Computed values

I* on Si-terminated IrSi(011) (lattice axes b < a < c) by detailed balance with unit sticking on rev-vdW-DF2 (remark: this method missed its lab check on binding energies) -> common logarithm of the desorption rate coefficient k_des in s⁻¹ at 200 °C -12.8, common logarithm of the desorption rate coefficient k_des in s⁻¹ at 300 °C -8.2, common logarithm of the desorption rate coefficient k_des in s⁻¹ at 400 °C -4.9
a-Si3N4 surface bearing 4.3 NH2 groups and 4.3 NH groups per nm², reaction N-H* + HfCl4 → N-HfCl3* + HCl at a full inhibitor layer of HCOOH (bound by HCOOH + NH2* → CHO2* + NH3; 4.3 per nm²), less one molecule per cell,, 1.16 nm² surface unit cell by r²SCAN+rVV10 (remark: one patch of a glass that a learned potential made; the slab has a lower form) -> transition-state Hf–N distance (reacting atoms) 2.18 Å, transition-state N–H distance (reacting atoms) 1.49 Å, transition-state Hf–Cl distance (reacting atoms) 3.94 Å, transition-state H–Cl distance (reacting atoms) 1.46 Å
ordered Hf0.5Zr0.5O2 (P-1), P interstitial defect, ordered compound, μ_i set to the pure elements by HSE06 (remark: a lower state may be missing; not checked against measurements) -> midgap formation energy 1.75 eV, lowest-formation-energy charge state at midgap 3 e, defect formation energy of the +3 charge state for E_F at the valence band edge -6.43 eV, defect formation energy of the +1 charge state for E_F at the valence band edge 0.80 eV, defect formation energy of the -1 charge state for E_F at the valence band edge 9.14 eV, defect formation energy of the -3 charge state for E_F at the valence band edge 18.12 eV
clean RuAl(110), surface Al atom (bonded to 6 Ru and 3 Al, and to Mo of the adsorbate; 0.2 Å below the adsorbate-free surface's top heavy atom) beside intact adsorbed MoOCl4, surface concentration Γ = 1.00 nm⁻² by r²SCAN+rVV10 (remark: at best metastable, as a reacted form is lower) -> minimum Al–Ru bond length 2.44 Å, length of the longest aluminum–ruthenium bond 2.63 Å, smallest bond length d(Al–Al) 2.85 Å, largest bonded Al–Al distance 2.90 Å, interatomic distance of the Al-Mo bond (substrate to adsorbate) 2.63 Å
OH-terminated m-HfO2(-111) (terminal OH: 2.3 nm⁻², bridging OH: 2.3 nm⁻²), surface Hf atom (bonded to 7 O; 1.5 Å below the adsorbate-free surface's top heavy atom) beside the adsorbed product of the step O-H* + SiMe3(NMe2) → O-SiMe3* + HNMe2, surface concentration Γ = 0.76 nm⁻² by r²SCAN ΔSCF on r²SCAN+rVV10 geometries (remark: its lab check passed, but had no case like this; its calibration, in a metal, may not carry over; the product may have lower forms; less sure for a transition metal in a compound) -> Hf 4f7/2 binding energy (referenced to the vacuum level of the adsorbate-free surface, calibrated to one measured line) 21.64 eV
α-Al2O3 (0001) (hydroxylated, bridging OH: 15.3 nm⁻²), C atom (in a molecule with no bond to the surface; bonded to 2 C and N) of intact adsorbed aniline, surface concentration Γ = 0.73 nm⁻² by r²SCAN ΔSCF on r²SCAN+rVV10 geometries (remark: not checked against measurements) -> ΔBE(C 1s) vs. C bonded to N and 2 C in C6H5NH2(g) -0.60 eV, initial-state part of the C 1s shift (relative to C bonded to N and 2 C in gaseous aniline) 0.25 eV, final-state (screening) part of the C 1s shift (relative to C bonded to N and 2 C in gaseous aniline) -0.85 eV
InGaZnO4 (P2/m), Rh at the Ga position, Ga and Zn ordered in rows, charge +1, spin 1/2, about Cs symmetry, nucleus: In with 6 O at 2.16 to 2.23 Å, 4.98 Å from the atom with the most spin, mean of 2 alike by DD-PBE0 on HSE06 geometries (remark: the isotropic part lacks core polarization) -> ¹¹⁵In isotropic hyperfine constant 1.91 MHz, ¹¹⁵In dipolar hyperfine coupling T (A∥ = A_iso + 2T) 0.20 MHz
gaseous NbF2Cl, name: chlorodifluoroniobium by ωB97X-D3(BJ) -> central atom–ligand distance d(Nb–F) 1.861 Å, Nb–Cl distance 2.305 Å, chlorine–niobium–fluorine angle 113 deg, angle F-Nb-F 134 deg
bare W(110) slab, reaction Ta(NtBu)(NMe2)3 → C10H26N4Ta* + H* (by C-H scission; Ta(NtBu)(NMe2)3 = (tert-butylimido)tris(dimethylamido)tantalum) at a full inhibitor layer of butanethiol (bound by BuSH → C4H9* + S* + ½ H2; 2.7 per nm²), less one molecule per cell,, 1.48 nm² surface unit cell by optB88-vdW//r²SCAN+rVV10 (remark: not checked against measurements; the inhibitors move aside, over an unknown barrier) -> ΔE_r for forming the adsorbed products from the non-interacting reactants -1.61 eV
aqueous cleavage of the Si-N bond of Si(NH2)3-NH2 (a cluster model of silicon nitride) by NH2OH (by its O), associative attack at 1 molar etchant, with 3 more water molecules included explicitly by r²SCAN-D4/SMD//B3LYP-D4 (remark: this method missed its lab check; ωB97M-V's Si-N barriers are far below those from measured etch rates) -> overall free-energy barrier ΔG‡ (25 °C, largest climb from the reactants or any earlier minimum) 51.7 kJ mol⁻¹, log10 of the pseudo-first-order Eyring rate constant per bond in s⁻¹ at 25 °C and 1 mol/L etchant 3.7
amorphous Ga-Zn mixed oxide with a molar Ga-to-Zn ratio of 1:1, Ga atom (bonded to 4 O; 3.78 Å from the defect) at an O vacancy (charge +2; the missing O was bonded to 2 Ga and 1 Zn; nearest metals Zn at 2.7 Å, Ga at 2.7 Å, Ga at 3.1 Å, Zn at 3.7 Å and Ga at 3.8 Å) by HSE06 on r²SCAN geometries (remark: such values missed their lab check; a learned potential made the glass) -> ⁷¹Ga quadrupolar coupling constant C_Q -14.0 MHz
Si(100)-(2×1), with one H on each dimer atom, band of the bend of SiH bonded to three Si (2 modes per cell) at the reacting site after the step Si-H* + HfCp(NMe2)3 → Si-Hf(C5H5)(NMe2)2* + HNMe2, 1.2 nm² cell by r²SCAN+rVV10 (remark: the product may have lower forms) -> lowest harmonic frequency in the band 612 cm-1, harmonic frequency ω of the band's highest-frequency mode 641 cm-1
bilayer of α-In2Se3 (fourfold side down) sliding from AbBcA BaAcB to AbBcA CbBaC stacking, stacking order: bottom → top, anions: uppercase by r²SCAN+rVV10 (remark: not checked against measurements) -> magnitude of the electrostatic potential step across a lone α-In2Se3 layer on this lattice 1.364 V
polar o-ZrO2 with 6.25% of the cations replaced by Si, (111) epitaxial film, +1% biaxial strain, alloy modeled by one Zr30Si2O64 SQS by r²SCAN+rVV10 (remark: the polar phase is strongly distorted) -> mass density 5.814 g/cc, effective frequency of the polar phonons 286 cm-1
decomposition of chemisorbed or physisorbed OSiO to surface-bound SiO and O on Co/Si-terminated CoSi(100) by rev-vdW-DF2 (remark: this method missed its lab check) -> E_a from the adsorbed reactant 0.89 eV
slab of GaN(0001) passivated with OH on ¾ of its uppermost Ga atoms and H2O on the remaining ¼, after one-for-one replacement of OH by Br to a coverage of 1.0 Br/nm², surface unit cell of 1.05 nm² by r²SCAN+rVV10 (remark: the polar slab has an unscreened field; the starting surface has a lower form) -> vacuum level shift relative to the unmodified surface, referenced to the electrostatic potential deep in the slab 0.12 eV
dissociative ionization of gaseous TaCl4(OAc) into TaCl3(OAc) + Cl⁺ + 2 e⁻ by electron impact by B2GP-PLYP-D3(BJ)//ωB97X-D3(BJ) (remark: not checked against measurements) -> thermodynamic threshold energy at 0 K 16.88 eV
SiOCH, modeled as methylated amorphous SiO2 with 2.8 Si-CH3 and 1.4 OH per nm², reaction [C4H6O2]H* + RuO4 → [C4H6O2]ORuO2(OH)* at a full inhibitor layer of butanoic acid (bound by nPrCOOH + OH* → C4H7O2* + H2O; 0.7 per nm²), 10 Pa gas pressure, 1.45 nm² cell by transition-state theory on optB88-vdW//r²SCAN+rVV10 (remark: not checked against measurements; one patch of a glass that a learned potential made; the product can fall back, so it assumes a further step that takes 1 s; the slab may have a lower form; with estimated vibrations) -> lg(r_net / s⁻¹) per site, competing pathways excluded, T = 150 °C -5.5, lg(r_net / s⁻¹) per site, competing pathways excluded, T = 250 °C -5.8, lg(r_net / s⁻¹) per site, competing pathways excluded, T = 350 °C -6.9
Co(C2H3N3)(H2O)5²⁺ (aq), octahedral, quartet, ligand bound by 1 ring N, protonated at ring N; ligand, in any protonation state: 1,2,4-triazole by ωB97M-V/SMD//B3LYP-D4 with 12 explicit outer waters -> total outer-water charge (IAO) 0.51 e
diamond-cubic Ge (Fd-3m), substitutional Y, total magnetic moment 0 μB for q = +1 and 1 μB for q = 0 by DD-r²SCAN (remark: it has rearranged away from the named sites; one charge is never the lowest (negative U); such values missed their lab check) -> full width at half maximum of the emission band at 0 K for electron capture at charge +1 0.05 eV
N at the Ru(0001)/TiN(001) coincidence interface, A = 1.01 nm² per solute, coincidence lattice of 16:11 surface meshes, azimuthal rotation 4.3°, TiN strained by 3.1% and -0.2% by r²SCAN (remark: this method missed its lab check; an idealized interface, with no sites tried inside the TiN) -> Rice-Wang embrittlement energy per solute atom, signed negative for embrittlers and positive for cohesion enhancers, solute ending up on the TiN fracture surface 0.30 eV, shift in the work of separation per unit interface area due to segregation, for cleavage leaving the solute on TiN 0.05 J/m^2
aqueous oxidation of the Si-H bond of Si(SiH3)(NH2)(OH)-H (a cluster model of silicon with nitrogen) by peracetic acid, 1 M etchant, +3 explicit H2O, multi-step oxidation by ωB97M-V/SMD//B3LYP-D4 (remark: this method missed its lab check) -> electronic energy of the entrance-channel complex relative to the separated-reactant asymptote -37.5 kJ mol⁻¹, TS1 electronic energy relative to the free reactants (Si-O bond forms) -31.7 kJ mol⁻¹, E_elec rel. to isolated reactants (INT, adduct) -77.9 kJ mol⁻¹, electronic energy of the second transition state relative to the separated reactants (H-O forms, Si-H breaks and O-O breaks) -17.0 kJ/mol, electronic energy of the post-reaction complex with respect to the separated reactants -534.4 kJ mol⁻¹
gas-phase reaction MoO2Br2 + Si(OCH3)(OSiH3)3 → MoO2(CH3O)Br + SiBr(OSiH3)3, second reactant: a molecular model of a methoxy group; surface modeled: silica by r²SCAN-D4//ωB97X-D3(BJ) (remark: not checked against measurements) -> ΔH_rxn at 298 K 32.0 kJ mol⁻¹
Al(111) (clean surface), C atom (in C2H6N; bonded to 3 H and N; one of 2 alike) of the adsorbed product of the step SiMe3(NMe2) → SiMe3* + NMe2*, surface concentration Γ = 0.91 nm⁻² by r²SCAN on r²SCAN+rVV10 geometries (remark: the product may have lower forms) -> ground-state QTAIM charge of C 0.34 e, net Bader charge of the core-ionized carbon atom, core-hole charge included -0.77 e, adsorbate Bader electron gain in the core-hole state (overstates charge transfer) 0.44
Al2O3-on-Al0.25Ga0.75N heterostructure with (0001) substrate orientation, Al atom (bonded to 3 O at 1.75 to 1.85 Å and 1 N at 1.88 Å; 3.6 Å from the defect's centre; 0.8 Å into the amorphous Al2O3 from the interface at the N face (000-1) of Al0.25Ga0.75N) at an O vacancy (charge 0; 2.9 Å into the amorphous Al2O3 from the interface at the N face (000-1) of Al0.25Ga0.75N) in a stack by PBEsol ΔSCF on HSE06 geometries (remark: atoms' shifts narrowly missed their lab check; one small model of the interface; the glass has partly ordered; the frozen core made Al's shifts 12% off in test molecules; includes this model's interface dipole) -> Al 2p binding energy minus its average over interior sites of the Al0.25Ga0.75N without the defect 0.97 eV, Al 2p initial-state shift with respect to the average binding energy in the interior of the Al0.25Ga0.75N without the defect 0.51 eV, contribution of final-state effects to the aluminum 2p XPS peak shift from the mean position inside the Al0.25Ga0.75N without the defect 0.46 eV
InAs (F-43m) with Si on 1.56% of the As sites (2.8×10²⁰ cm⁻³), periodic array of neutral dopants, at the undoped r2SCAN+rVV10 lattice by r²SCAN (remark: not checked against measurements) -> SOC-induced change in E_VBM − E_F (undoped host, rigid-band approximation, same hole concentration) 0.083 eV
3C-SiC (F-43m), Ru on Si's site by HSE06 -> lowest stable charge state 0.00 e
dissociation of adsorbed cyclo[C(C(CH3)2)CH(O)CHC(CH2)CHCH] into cyclo[C(C(CH2)(CH3))CH(O)CHC(CH2)CHCH]* and H* on Ru(0001) by r²SCAN+rVV10//rev-vdW-DF2 (remark: not checked against measurements) -> reaction energy with each species adsorbed separately -0.89 eV
gas-phase dissociative ionization e⁻ + MoMeCl2 → MoCl2⁺ + CH3 + 2 e⁻ by PBE0-D3(BJ)//ωB97X-D3(BJ) (remark: not checked against measurements) -> thermodynamic threshold energy at 0 K 11.09 eV
Y–Si co-doped polar o-phase ZrO2 (Pca2_1) with Y on 6.25% and Si on 3.12% of cation sites, compensated by vacancies on 1.56% of O sites, σ = 0, Zr29Y2SiO63 SQS (one configuration), homogeneous P reversal through Pbcm, O anions traversing the metal planes by LDA (remark: not checked against measurements) -> ΔE_sw (switching barrier) 119.2 meV per formula unit, energy difference between the reversed and initial states at fixed dopant positions 9.6 meV per formula unit, P_s along c (ΔP/2) 71.8 μC/cm²
gas-phase reaction AlMe2(Me-amd) → AlMe(Me-amd) + Me, Me-amd: N,N'-dimethylacetamidinato by ωB97M(2)//PBE0-D3(BJ) (remark: not checked against measurements) -> ΔH_diss(298 K) of the bond 362.1 kJ mol⁻¹
gas-phase reaction e + GeH3(CF3) → CF3⁺ + GeH3 + 2e by PBE0-D3(BJ)//ωB97X-D3(BJ) (remark: not checked against measurements) -> thermodynamic threshold energy at 0 K 12.19 eV